Relaxed structures from a DFT study of these cases:
- a 2-atom Re cluster on monolayer MoTe2
- a single Re adatom on monolayer MoTe2
- a 3-atom Re cluster on monolayer MoTe2
- a 4-atom Re cluster on monolayer MoTe2
- a 5-atom Re cluster on monolayer MoTe2
- a 6-atom Re cluster on monolayer MoTe2

They can include metastable forms and reference structures, such as a clean host or a free molecule. Learned potentials proposed many of the starting structures, and made any amorphous part.

A slab (Mo16Re5Te32, net moment 1 μB), relaxed in r2SCAN+rVV10:
53
Lattice="14.1584 0 0 7.0792 12.2615 0 0 0 22.1" pbc="T T F"
Te 12.325 1.094 1.918
Te 8.859 7.035 1.891
Te 5.304 7.074 1.926
Te 7.101 10.244 1.942
Te 5.316 1.022 2.031
Te 1.807 1.072 1.981
Te 3.523 4.082 2.041
Te 7.074 4.063 2.043
Te 10.619 4.079 2.02
Te 14.147 4.114 2.007
Te 12.38 7.147 2.04
Te 15.928 7.156 2.044
Te 10.666 10.246 1.984
Te 14.153 10.206 2.028
Te 17.649 10.241 1.95
Te 8.851 1.006 2.054
Mo 14.085 0.269 3.714
Mo 9.01 8.982 3.679
Mo 19.328 9.082 3.671
Mo 3.535 0.01 3.823
Mo 5.294 3.052 3.833
Mo 8.869 3.064 3.828
Mo 12.412 3.08 3.806
Mo 15.866 3.089 3.814
Mo 3.564 6.144 3.816
Mo 10.587 6.119 3.813
Mo 14.153 6.123 3.833
Mo 7.088 6.174 3.788
Mo 12.382 9.195 3.823
Mo 15.945 9.216 3.819
Mo 14.146 12.236 3.831
Mo 17.769 12.235 3.808
Te 7.126 10.27 4.962
Te 5.313 1.017 5.626
Te 8.866 0.999 5.588
Te 3.51 4.095 5.6
Te 7.078 4.094 5.587
Te 10.637 4.087 5.61
Te 14.142 4.097 5.647
Te 5.334 7.149 5.642
Te 12.37 7.148 5.611
Te 15.939 7.162 5.606
Te 10.59 10.211 5.649
Te 14.158 10.198 5.624
Te 1.803 1.065 5.711
Te 12.354 1.064 5.73
Te 8.837 7.115 5.672
Te 17.752 10.209 5.652
Re 7.099 11.827 7.026
Re 5.821 9.473 7.131
Re 8.355 9.465 7.159
Re 20.089 10.738 9.029
Re 8.188 10.737 9.05

A slab (Mo16Re5Te32), relaxed in r2SCAN+rVV10:
53
Lattice="14.1584 0 0 7.0792 12.2615 0 0 0 22.1" pbc="T T F"
Te 8.834 0.777 1.544
Te 10.339 10.16 1.536
Te 1.731 0.805 1.557
Te 7.055 4.047 1.838
Te 5.312 7.09 1.815
Te 14.332 10.097 1.826
Te 5.262 0.844 1.873
Te 10.376 3.942 1.869
Te 14.426 3.947 1.861
Te 3.618 4.056 1.855
Te 12.399 7.364 1.863
Te 17.801 10.149 1.945
Te 6.963 10.139 2.004
Te 12.371 1.165 2.327
Te 9.001 6.962 2.318
Te 15.812 6.962 2.28
Mo 12.4 5.029 3.191
Mo 12.117 9.588 3.384
Mo 1.995 2.534 3.528
Mo 8.657 2.5 3.531
Mo 10.375 12.054 3.547
Mo 5.343 2.981 3.575
Mo 14.324 12.168 3.555
Mo 8.87 9.279 3.748
Mo 7.36 12.242 3.735
Mo 17.397 12.216 3.742
Mo 3.749 6.149 3.783
Mo 6.886 6.138 3.769
Mo 5.272 8.939 3.818
Mo 16.113 9.171 3.777
Re 11.119 2.859 4.301
Re 13.692 2.868 4.306
Re 9.754 5.087 4.317
Re 15.033 5.093 4.311
Mo 13.741 7.362 4.34
Mo 11.12 7.37 4.395
Te 5.271 0.826 5.238
Te 14.071 10.038 5.347
Te 3.524 3.936 5.379
Te 7.179 3.949 5.382
Te 7.045 10.178 5.537
Te 12.396 0.802 5.617
Te 1.921 0.87 5.64
Re 12.415 5.056 5.554
Te 10.654 10.105 5.557
Te 17.748 10.204 5.618
Te 8.656 0.85 5.658
Te 8.654 7.193 5.708
Te 5.326 7.022 5.775
Te 16.146 7.155 5.754
Te 10.372 3.871 6.68
Te 14.459 3.88 6.686
Te 12.454 7.349 6.814

A slab (Mo16Re5Te32, net moment 1 μB), relaxed in PBEsol:
53
Lattice="13.9651 0 0 6.9826 12.0942 0 0 0 21.7983" pbc="T T F"
Te 10.403 4.08 1.823
Te 14.035 4.079 1.826
Te 8.728 7.073 1.937
Te 12.219 7.064 1.946
Te 15.711 7.072 1.937
Te 6.973 10.047 1.87
Te 17.466 10.045 1.866
Te 10.457 10.072 1.943
Te 13.983 10.072 1.944
Te 1.739 0.996 1.968
Te 5.237 0.977 1.96
Te 8.736 0.996 1.968
Te 12.22 1.002 2.012
Te 3.494 4.01 1.961
Te 6.981 4.01 1.962
Te 5.237 7.059 1.965
Mo 12.217 3.375 3.635
Mo 7.007 6.041 3.745
Mo 10.459 6.019 3.72
Mo 13.979 6.019 3.721
Mo 17.432 6.04 3.745
Mo 8.694 9.093 3.736
Mo 12.219 9.088 3.744
Mo 15.746 9.093 3.735
Mo 19.201 9.137 3.737
Mo 5.237 2.99 3.765
Mo 8.781 3.059 3.755
Mo 15.661 3.058 3.755
Mo 7.106 11.894 3.777
Mo 17.333 11.89 3.775
Mo 10.475 12.061 3.764
Mo 13.965 12.061 3.764
Te 12.217 1.181 4.985
Te 6.986 4.035 5.55
Te 5.237 7.059 5.509
Te 8.748 7.065 5.536
Te 12.219 7.062 5.522
Te 15.691 7.065 5.536
Te 5.238 0.975 5.567
Te 1.829 1.052 5.612
Te 8.649 1.051 5.612
Te 3.488 4.035 5.551
Te 10.458 4.066 5.639
Te 13.98 4.064 5.638
Te 10.463 10.047 5.566
Te 13.977 10.047 5.565
Te 6.925 9.974 5.741
Te 17.513 9.974 5.741
Re 10.866 0.457 7.055
Re 13.576 0.462 7.05
Re 11.088 2.633 7.866
Re 13.346 2.636 7.865
Re 19.209 10.911 7.981

A slab (Mo16Re5Te32, net moment 1 μB), relaxed in rev-vdW-DF2:
53
Lattice="14.1524 0 0 7.0762 12.2564 0 0 0 22.0907" pbc="T T F"
Te 10.547 4.135 1.876
Te 14.218 4.133 1.878
Te 7.069 10.175 1.911
Te 17.698 10.173 1.907
Te 1.768 1.013 2.011
Te 5.308 0.991 2.003
Te 8.847 1.013 2.011
Te 12.384 1.019 2.028
Te 3.541 4.068 2.012
Te 7.074 4.068 2.013
Te 5.307 7.155 2.01
Te 8.84 7.164 1.98
Te 12.383 7.155 1.998
Te 15.926 7.163 1.98
Te 10.602 10.207 1.988
Te 14.166 10.207 1.989
Mo 12.381 3.409 3.693
Mo 5.307 3.027 3.818
Mo 8.9 3.098 3.808
Mo 15.869 3.096 3.808
Mo 7.095 6.128 3.801
Mo 10.591 6.102 3.774
Mo 14.175 6.102 3.774
Mo 17.671 6.127 3.801
Mo 8.813 9.212 3.783
Mo 12.383 9.208 3.799
Mo 15.955 9.211 3.782
Mo 19.458 9.261 3.79
Mo 7.197 12.058 3.81
Mo 17.57 12.053 3.807
Mo 10.619 12.223 3.814
Mo 14.15 12.224 3.814
Te 12.381 1.177 5.037
Te 5.308 0.987 5.627
Te 3.537 4.089 5.607
Te 7.078 4.089 5.607
Te 5.307 7.16 5.574
Te 8.859 7.163 5.598
Te 12.383 7.152 5.578
Te 15.908 7.162 5.598
Te 10.602 10.184 5.622
Te 14.165 10.183 5.621
Te 1.839 1.056 5.662
Te 8.779 1.055 5.662
Te 10.598 4.119 5.7
Te 14.168 4.118 5.699
Te 7.024 10.128 5.787
Te 17.741 10.127 5.787
Re 11.025 0.494 7.15
Re 13.745 0.5 7.145
Re 11.248 2.672 7.979
Re 13.513 2.676 7.978
Re 19.468 11.123 8.108

A slab (Mo16Re5Te32, net moment 0.7 μB), relaxed in PBEsol:
53
Lattice="13.9651 0 0 6.9826 12.0942 0 0 0 21.7983" pbc="T T F"
Te 8.736 6.972 1.849
Te 1.773 1.056 1.889
Te 12.188 1.056 1.878
Te 13.963 4.052 1.944
Te 5.229 6.978 1.86
Te 6.987 10.094 1.93
Te 10.526 10.1 1.888
Te 13.965 10.069 1.948
Te 17.404 10.101 1.887
Te 5.222 0.997 1.991
Te 8.739 0.996 1.991
Te 3.476 4.032 1.968
Te 6.982 4.017 1.973
Te 10.488 4.031 1.969
Te 12.223 7.057 1.965
Te 15.705 7.059 1.968
Mo 8.912 8.918 3.636
Mo 19.028 8.938 3.637
Mo 13.955 0.246 3.686
Mo 6.987 6.098 3.737
Mo 5.219 3.033 3.771
Mo 8.744 3.031 3.77
Mo 12.267 3.022 3.755
Mo 15.663 3.029 3.756
Mo 13.963 6.042 3.775
Mo 3.506 6.069 3.757
Mo 10.453 6.073 3.756
Mo 12.21 9.08 3.757
Mo 15.721 9.083 3.759
Mo 10.391 12.06 3.757
Mo 13.962 12.055 3.77
Mo 17.543 12.062 3.756
Te 6.996 10.089 4.956
Te 5.215 0.993 5.538
Te 8.747 0.991 5.536
Te 6.983 4.041 5.545
Te 10.504 4.044 5.547
Te 3.461 4.043 5.552
Te 13.964 4.037 5.598
Te 5.247 7.029 5.618
Te 8.723 7.024 5.627
Te 12.209 7.067 5.568
Te 15.719 7.067 5.567
Te 10.462 10.075 5.647
Te 13.964 10.055 5.575
Te 17.476 10.077 5.641
Te 1.774 1.048 5.69
Te 12.193 1.046 5.689
Re 6.986 11.643 7.019
Re 5.658 9.332 7.069
Re 8.316 9.33 7.077
Re 8.122 10.514 9.003
Re 19.808 10.514 8.996

A slab (Mo16Re5Te32, net moment 0.9 μB), relaxed in rev-vdW-DF2:
53
Lattice="14.1524 0 0 7.0762 12.2564 0 0 0 22.0907" pbc="T T F"
Te 1.797 1.071 1.938
Te 12.351 1.073 1.928
Te 5.295 7.072 1.904
Te 8.857 7.063 1.893
Te 7.082 10.226 1.947
Te 10.667 10.236 1.934
Te 17.638 10.236 1.931
Te 5.296 1.012 2.036
Te 8.855 1.01 2.036
Te 3.523 4.085 2.014
Te 7.076 4.068 2.023
Te 10.625 4.082 2.011
Te 14.149 4.108 1.987
Te 12.384 7.151 2.016
Te 15.916 7.153 2.017
Te 14.152 10.209 1.995
Mo 14.142 0.232 3.729
Mo 9.024 9.039 3.677
Mo 19.292 9.064 3.68
Mo 5.287 3.071 3.825
Mo 8.865 3.07 3.824
Mo 12.428 3.074 3.806
Mo 15.871 3.077 3.806
Mo 3.554 6.147 3.809
Mo 10.591 6.142 3.808
Mo 14.151 6.12 3.828
Mo 7.08 6.182 3.786
Mo 12.376 9.205 3.808
Mo 15.93 9.207 3.808
Mo 10.538 12.225 3.809
Mo 14.15 12.221 3.824
Mo 17.773 12.224 3.809
Te 7.092 10.22 5.008
Te 5.286 1.005 5.601
Te 8.865 1.004 5.599
Te 3.508 4.097 5.612
Te 7.076 4.098 5.601
Te 10.642 4.095 5.613
Te 12.37 7.161 5.621
Te 15.93 7.162 5.622
Te 14.152 10.192 5.635
Te 1.794 1.056 5.74
Te 12.363 1.054 5.739
Te 14.149 4.093 5.659
Te 5.319 7.131 5.671
Te 8.838 7.125 5.679
Te 10.592 10.209 5.701
Te 17.719 10.208 5.695
Re 7.08 11.796 7.082
Re 5.747 9.47 7.151
Re 8.416 9.469 7.162
Re 8.226 10.672 9.085
Re 20.077 10.673 9.074

A slab (Mo16Re6Te32, net moment 2 μB), relaxed in r2SCAN+rVV10:
54
Lattice="14.1584 0 0 7.0792 12.2615 0 0 0 22.1" pbc="T T F"
Te 12.375 1.024 2.043
Te 1.732 1.052 1.966
Te 5.359 1.064 1.952
Te 3.552 4.085 2.026
Te 7.095 4.096 2.02
Te 10.612 4.066 2.012
Te 14.147 4.074 1.983
Te 5.317 7.141 2.008
Te 8.841 7.113 1.959
Te 12.404 7.102 1.961
Te 15.949 7.157 2.012
Te 7.029 10.24 1.996
Te 10.622 10.249 1.995
Te 14.189 10.226 1.98
Te 17.682 10.217 2.018
Te 8.847 1.018 2.054
Mo 3.564 0.164 3.731
Mo 8.776 9.137 3.722
Mo 12.469 9.138 3.73
Mo 0.015 0.015 3.823
Mo 5.347 3.051 3.809
Mo 8.847 3.08 3.829
Mo 12.388 3.082 3.819
Mo 15.894 3.071 3.783
Mo 3.555 6.136 3.81
Mo 7.085 6.138 3.812
Mo 10.61 6.125 3.782
Mo 14.187 6.097 3.778
Mo 15.921 9.199 3.817
Mo 19.429 9.174 3.803
Mo 17.698 12.239 3.838
Mo 14.113 12.25 3.812
Te 10.634 10.266 5.264
Te 12.404 7.116 5.539
Te 5.302 1.04 5.626
Te 8.827 1.014 5.604
Te 12.389 1.031 5.616
Te 3.539 4.079 5.579
Te 7.078 4.101 5.62
Te 10.62 4.106 5.614
Te 14.168 4.088 5.611
Te 5.31 7.142 5.621
Te 15.936 7.134 5.6
Te 8.881 7.18 5.634
Te 7.054 10.203 5.577
Te 17.687 10.197 5.627
Te 1.781 1.016 5.65
Te 14.124 10.197 5.65
Re 9.594 8.26 7.939
Re 10.731 10.293 7.867
Re 9.076 11.981 8.044
Re 11.914 7.656 8.105
Re 12.966 9.676 8.082
Re 7.912 10.07 8.06

A slab (Mo16Re6Te32), relaxed in r2SCAN+rVV10:
54
Lattice="14.1584 0 0 7.0792 12.2615 0 0 0 22.1" pbc="T T F"
Te 1.845 1.052 1.945
Te 8.763 1.067 1.909
Te 10.54 4.135 1.915
Te 7.097 10.125 1.932
Te 5.302 1.02 2.023
Te 12.401 1.014 1.963
Te 3.543 4.1 2.029
Te 14.191 4.094 1.999
Te 5.302 7.142 2.029
Te 8.848 7.156 2.021
Te 12.378 7.154 2.016
Te 15.916 7.162 2.031
Te 10.631 10.211 2.007
Te 14.154 10.229 2.016
Te 17.715 10.193 2.005
Te 7.076 4.087 2.054
Mo 12.281 3.299 3.725
Mo 7.349 12.086 3.721
Mo 17.435 12.25 3.727
Mo 7.093 0.011 3.804
Mo 1.794 3.043 3.825
Mo 8.9 3.032 3.812
Mo 5.291 3.057 3.825
Mo 7.079 6.148 3.824
Mo 10.616 6.117 3.803
Mo 14.128 6.134 3.809
Mo 17.69 6.136 3.829
Mo 5.36 9.187 3.823
Mo 8.869 9.207 3.805
Mo 12.388 9.198 3.816
Mo 15.911 9.223 3.808
Mo 10.619 12.237 3.805
Te 12.442 0.991 4.948
Te 5.304 0.999 5.599
Te 3.546 4.098 5.623
Te 7.082 4.085 5.585
Te 14.175 4.098 5.638
Te 5.305 7.142 5.621
Te 8.868 7.165 5.6
Te 12.376 7.155 5.611
Te 15.899 7.172 5.597
Te 10.633 10.21 5.619
Te 14.153 10.23 5.612
Te 17.703 10.201 5.63
Te 1.836 1.024 5.684
Te 8.792 1.043 5.706
Te 10.575 4.123 5.697
Te 7.115 10.15 5.694
Re 11.09 0.259 7.106
Re 13.713 0.255 7.148
Re 12.4 2.526 7.111
Re 11.157 1.729 9.046
Re 13.589 1.729 9.077
Re 19.45 11.882 9.073

A slab (Mo16Re6Te32, net moment 4 μB), relaxed in r2SCAN+rVV10:
54
Lattice="14.1584 0 0 7.0792 12.2615 0 0 0 22.1" pbc="T T F"
Te 8.625 0.959 0.312
Te 12.503 1.047 0.334
Te 17.555 10.075 0.317
Te 13.985 10.111 1.827
Te 3.525 4.09 1.864
Te 10.656 4.269 1.858
Te 7.261 10.151 1.874
Te 5.256 0.988 2.044
Te 7.125 4.112 2.039
Te 5.348 7.149 1.987
Te 15.868 7.121 2.003
Te 1.746 0.976 2.095
Re 10.553 1.558 2.124
Te 14.095 4.096 2.086
Te 8.893 7.178 2.204
Te 12.324 7.179 2.18
Te 10.61 10.162 2.17
Re 19.022 11.414 2.177
Re 16.376 11.503 2.299
Re 7.84 1.566 2.75
Re 17.684 9.034 2.726
Re 13.317 1.557 2.807
Mo 1.877 3.146 3.806
Mo 5.181 3.163 3.796
Mo 3.543 6.006 3.787
Mo 9.125 3.4 3.929
Mo 7.104 6.155 3.936
Mo 14.082 6.162 3.942
Mo 5.761 9.188 3.915
Mo 15.449 9.186 3.896
Mo 13.939 11.842 3.907
Mo 12.109 3.352 4.016
Mo 10.62 6.11 4.012
Mo 8.85 9.209 4.016
Mo 12.368 9.195 3.999
Mo 7.17 11.88 4.018
Mo 10.596 12.172 3.954
Mo 11.145 0.363 4.169
Te 17.691 10.168 5.266
Te 8.777 1.039 5.395
Te 5.296 1.06 5.637
Te 7.059 4.061 5.641
Te 15.946 7.121 5.643
Te 1.789 1.06 5.665
Te 3.54 4.104 5.702
Te 14.194 4.099 5.666
Te 5.272 7.119 5.659
Te 8.827 7.136 5.774
Te 12.382 7.146 5.795
Te 10.612 10.22 5.811
Te 14.079 10.157 5.998
Te 12.689 1.205 6.053
Te 10.562 4.205 6.069
Te 7.14 10.099 6.052

A slab (Mo16Re6Te32, net moment 2 μB), relaxed in PBEsol:
54
Lattice="13.9651 0 0 6.9826 12.0942 0 0 0 21.7983" pbc="T T F"
Te 1.708 1.034 1.903
Te 5.281 1.042 1.887
Te 13.954 4.022 1.915
Te 5.244 7.041 1.934
Te 8.725 7.028 1.899
Te 12.223 7.008 1.913
Te 15.724 7.055 1.943
Te 6.943 10.091 1.929
Te 13.992 10.086 1.917
Te 17.448 10.079 1.943
Te 8.724 1.007 1.984
Te 12.211 1.009 1.979
Te 3.496 4.024 1.958
Te 6.992 4.047 1.964
Te 10.469 4.023 1.961
Te 10.481 10.099 1.962
Mo 3.509 0.157 3.685
Mo 15.67 3.026 3.73
Mo 13.986 6.011 3.728
Mo 3.505 6.051 3.747
Mo 10.453 6.061 3.748
Mo 8.652 9.012 3.694
Mo 12.309 9.009 3.695
Mo 19.173 9.045 3.741
Mo 0.02 -0.001 3.768
Mo 5.259 3.002 3.752
Mo 8.725 3.034 3.772
Mo 12.235 3.043 3.765
Mo 6.991 6.077 3.755
Mo 15.711 9.074 3.75
Mo 13.922 12.085 3.758
Mo 17.454 12.071 3.776
Te 10.495 10.127 5.246
Te 3.485 4.025 5.531
Te 12.241 7.014 5.53
Te 15.719 7.039 5.547
Te 6.952 10.057 5.537
Te 1.755 1.007 5.598
Te 5.228 1.019 5.59
Te 8.709 1.002 5.558
Te 12.22 1.013 5.564
Te 6.974 4.05 5.562
Te 10.475 4.045 5.566
Te 13.976 4.034 5.574
Te 5.231 7.046 5.575
Te 8.751 7.084 5.625
Te 13.963 10.064 5.6
Te 17.452 10.056 5.572
Re 10.622 10.254 7.841
Re 9.458 8.25 7.908
Re 11.827 7.661 8.047
Re 12.883 9.639 8.04
Re 7.737 9.94 8.043
Re 8.92 11.859 7.994

A slab (Mo16Re6Te32, net moment 2 μB), relaxed in rev-vdW-DF2:
54
Lattice="14.1524 0 0 7.0762 12.2564 0 0 0 22.0907" pbc="T T F"
Te 1.732 1.049 1.947
Te 5.351 1.058 1.931
Te 8.84 7.12 1.942
Te 8.843 1.021 2.031
Te 12.375 1.024 2.027
Te 3.544 4.079 2.003
Te 7.087 4.098 2.006
Te 10.609 4.077 2.007
Te 14.14 4.075 1.961
Te 5.312 7.136 1.978
Te 12.39 7.102 1.956
Te 15.935 7.149 1.99
Te 7.035 10.227 1.974
Te 10.622 10.234 1.995
Te 14.18 10.222 1.961
Te 17.681 10.215 1.988
Mo 3.556 0.158 3.732
Mo 8.768 9.132 3.738
Mo 12.475 9.132 3.741
Mo 0.023 0.002 3.82
Mo 5.331 3.044 3.803
Mo 8.843 3.076 3.825
Mo 12.397 3.084 3.818
Mo 15.882 3.067 3.78
Mo 3.553 6.132 3.799
Mo 10.594 6.142 3.797
Mo 14.174 6.09 3.778
Mo 7.08 6.154 3.802
Mo 15.923 9.197 3.801
Mo 19.426 9.166 3.791
Mo 14.108 12.247 3.807
Mo 17.689 12.233 3.829
Te 10.634 10.261 5.288
Te 5.298 1.034 5.644
Te 8.825 1.015 5.617
Te 12.386 1.026 5.624
Te 3.533 4.078 5.589
Te 7.068 4.105 5.622
Te 10.615 4.102 5.626
Te 14.165 4.087 5.632
Te 5.302 7.14 5.633
Te 12.404 7.11 5.584
Te 15.93 7.134 5.604
Te 7.046 10.19 5.591
Te 17.685 10.191 5.632
Te 1.782 1.018 5.658
Te 8.866 7.18 5.679
Te 14.147 10.199 5.659
Re 10.75 10.369 7.907
Re 9.575 8.361 7.987
Re 11.968 7.772 8.13
Re 13.025 9.759 8.133
Re 7.85 10.068 8.13
Re 9.052 11.988 8.093

A slab (Mo16Re6Te32), relaxed in PBEsol:
54
Lattice="13.9651 0 0 6.9826 12.0942 0 0 0 21.7983" pbc="T T F"
Te 1.774 1.021 1.866
Te 8.704 1.024 1.86
Te 10.446 4.045 1.856
Te 13.978 4.04 1.891
Te 12.215 7.053 1.937
Te 6.986 10.047 1.861
Te 10.475 10.077 1.927
Te 13.964 10.083 1.936
Te 17.455 10.062 1.89
Te 5.236 0.986 1.963
Te 12.228 1.004 1.97
Te 3.458 4.018 1.983
Te 7.013 4.014 1.995
Te 5.231 7.091 1.984
Te 8.747 7.067 1.963
Te 15.69 7.066 1.959
Mo 12.185 3.302 3.72
Mo 10.51 6.008 3.743
Mo 13.928 6.031 3.746
Mo 8.725 9.124 3.74
Mo 12.216 9.073 3.742
Mo 15.705 9.111 3.745
Mo 7.253 11.934 3.714
Mo 17.205 11.983 3.72
Mo 10.429 12.068 3.741
Mo 14.014 12.081 3.743
Mo 5.224 3.002 3.755
Mo 8.838 2.963 3.76
Mo 15.63 2.963 3.762
Mo 6.996 6.069 3.755
Mo 17.432 6.059 3.757
Mo 19.216 9.175 3.761
Te 12.247 0.996 4.918
Te 5.234 0.967 5.525
Te 3.472 4.025 5.533
Te 6.998 4.023 5.516
Te 5.232 7.076 5.53
Te 8.762 7.078 5.523
Te 15.677 7.074 5.534
Te 12.214 7.07 5.565
Te 10.488 10.07 5.572
Te 13.95 10.075 5.566
Te 1.821 1.015 5.686
Te 8.661 1.02 5.69
Te 10.43 4.085 5.693
Te 14.008 4.083 5.672
Te 7.015 10.009 5.689
Te 17.433 10.016 5.67
Re 13.533 0.249 7.112
Re 10.914 0.254 7.09
Re 12.221 2.516 7.094
Re 10.991 1.712 9.028
Re 13.418 1.71 9.05
Re 19.194 11.707 9.045

A slab (Mo16Re6Te32), relaxed in rev-vdW-DF2:
54
Lattice="14.1524 0 0 7.0762 12.2564 0 0 0 22.0907" pbc="T T F"
Te 1.809 1.036 1.908
Te 8.808 1.04 1.892
Te 10.578 4.109 1.891
Te 7.084 10.171 1.905
Te 17.689 10.198 1.949
Te 5.305 1.004 2.007
Te 12.391 1.017 1.984
Te 3.511 4.078 2.026
Te 7.102 4.071 2.044
Te 14.164 4.094 1.95
Te 12.377 7.148 1.989
Te 5.3 7.177 2.027
Te 8.86 7.16 2.007
Te 15.903 7.16 2.008
Te 10.617 10.212 1.977
Te 14.15 10.22 1.989
Mo 5.289 3.043 3.81
Mo 8.96 2.998 3.804
Mo 15.86 3.002 3.812
Mo 12.323 3.327 3.76
Mo 10.641 6.09 3.795
Mo 14.118 6.118 3.8
Mo 17.671 6.139 3.815
Mo 7.086 6.155 3.81
Mo 8.845 9.238 3.793
Mo 12.377 9.196 3.8
Mo 15.913 9.226 3.801
Mo 19.484 9.279 3.812
Mo 7.349 12.096 3.752
Mo 10.575 12.233 3.793
Mo 17.435 12.175 3.76
Mo 14.2 12.252 3.795
Te 12.417 1.003 4.971
Te 5.304 0.985 5.588
Te 3.521 4.08 5.6
Te 7.096 4.075 5.57
Te 5.303 7.169 5.598
Te 8.875 7.17 5.588
Te 12.376 7.16 5.623
Te 15.89 7.167 5.6
Te 10.625 10.207 5.63
Te 14.139 10.215 5.623
Te 1.837 1.026 5.736
Te 8.789 1.033 5.744
Te 10.575 4.13 5.746
Te 14.184 4.123 5.711
Te 7.107 10.154 5.736
Te 17.674 10.165 5.712
Re 11.072 0.262 7.169
Re 13.702 0.262 7.198
Re 12.383 2.537 7.17
Re 11.138 1.738 9.108
Re 13.587 1.733 9.139
Re 19.446 11.877 9.137
